Within optB88-vdW//PBE0-D3(BJ), the gas-phase reaction Ir(acac)3 → Ir(acac)2(CH3) + CH3C(O)CHCO (acac: acetylacetonate) (remark: not checked against measurements) is found to have a ΔrH(298 K) of 210.0 kJ mol⁻¹.
Within HSE06 on r²SCAN geometries, an In atom (neighbours O at 2.04, 2.13, 2.15, 2.19 and 2.23 Å; H at 2.19 Å; nearest metal In at 3.06 Å; 2.19 Å from the defect) at interstitial H (charge 0; as H on metal; nearest metals Zn at 1.7 Å, In at 2.2 Å, Zn at 2.4 Å, Zn at 2.6 Å and Zn at 3.2 Å) in a-InGaZnO (In:Ga:Zn = 1:1:2) (remark: a learned potential made the glass; the structure isn't a minimum in HSE06; this method's Ga and In couplings were 30 to 70% too small in two measured radicals; the isotropic part lacks core polarization; this form is never the stable one in HSE06) is found to have an isotropic hyperfine constant A_iso of ¹¹⁵In of -183 MHz, a principal hyperfine parameter Aii of ¹¹⁵In (smallest in magnitude) of -167 MHz, a ¹¹⁵In A-tensor principal value (middle by absolute value) of -190 MHz and a largest-magnitude principal value of the ¹¹⁵In hyperfine tensor of -192 MHz.
Ir(111) slab with a SiH adsorbate layer (periodic surface cell of 1.03 square nanometres) was studied in rev-vdW-DF2, where its electron work function at a surface coverage of 1.0 nm⁻² equals 5.43 eV, its average net Bader charge on each adsorbate at 1.0 nm^-2 equals 1.18 e, its electron work function at a surface coverage of 3.9 nm⁻² equals 4.67 eV, its average net Bader charge on each adsorbate at 3.9 nm^-2 equals 1.16 e, its electron work function at a surface coverage of 5.8 nm⁻² equals 4.34 eV and its average net Bader charge on each adsorbate at 5.8 nm^-2 equals 1.14 e.
an isolated pair of neutral Al and Kr atoms (lowest electronic state found, head-on collision, by centre-of-mass energy) was studied in scalar-relativistic r²SCAN (remark: not checked against measurements), where its minimum interatomic separation R_min in a collision at 1 eV equals 2.322 Å, its minimum interatomic separation R_min in a collision at 3 eV equals 1.984 Å, its minimum interatomic separation R_min in a collision at 10 eV equals 1.635 Å, its minimum interatomic separation R_min in a collision at 30 eV equals 1.333 Å, its minimum interatomic separation R_min in a collision at 100 eV equals 0.994 Å and its minimum interatomic separation R_min in a collision at 300 eV equals 0.722 Å.
Within DFT (r2SCAN), a freestanding 1.26-nm-thick (100)-oriented thin film of NiSi₂ in Fm-3m (thickness 9 atomic layers, two Si-terminated surfaces, T = 300 K, I ∥ [001]) (remark: not checked against measurements) is found to have a Sharvin conductance per unit width with EF shifted by -0.2 eV of 11.9 G₀/nm, a Sharvin conductance per unit width with EF shifted by -0.1 eV of 11.3 G₀/nm, a Sharvin conductance per unit width with EF shifted by +0.1 eV of 11.5 G₀/nm and a Sharvin conductance per unit width with EF shifted by +0.2 eV of 10.9 G₀/nm.
Within transition-state theory on r²SCAN+rVV10, the reaction Hf(OtBu)4 → C16H35HfO4* + H* (by C-H scission; Hf(OtBu)4 = tetrakis(tert-butoxo)hafnium) at a full inhibitor layer of aniline (bound by aniline → C6H6N* + ½ H2; 1.9 per nm²) on bare Ru(0001) (1.57 nm² cell, gas at 10 Pa) (remark: not checked against measurements; assumes that the H is carried off; with estimated vibrations) is found to have a lg(r_net / s⁻¹) per site, competing pathways excluded, T = 150 °C of -0.2, a lg(r_net / s⁻¹) per site, competing pathways excluded, T = 250 °C of -1.2 and a lg(r_net / s⁻¹) per site, competing pathways excluded, T = 350 °C of -1.9.
tetragonal (P42/nmc) ZrO2 with Sn on 6.25% of the cation sites and uncompensated vacancies on 3.12% of the O sites (stress-free, one quasi-random Zr30Sn2O62 cell) was studied in DFT (r2SCAN) (remark: the same calculation in r2SCAN+rVV10 missed its lab check), where its average clamped static dielectric constant equals 45.0, its lowest eigenvalue of the clamped static dielectric tensor equals 19.6, its intermediate principal value of the clamped static dielectric tensor equals 56.5 and its highest principal component of the static clamped-strain permittivity equals 58.9.
gaseous In(HCOO)(CH3)2 was studied in ωB97X-D3(BJ), where its molecular dipole moment equals 1.46 D.